Calculations on an O atom occupying a Se lattice site (OSe) in rhombohedral dibismuth triselenide (on the 6c site with 3 Bi neighbours at a mean 2.85 Å) with DFT-HSE06 yield a nearest-neighbour distance dNN of O (neighbour: Bi), charge 0 of 2.28 Å and a Δr(O) from the lattice site, q = 0 of 0.93 Å.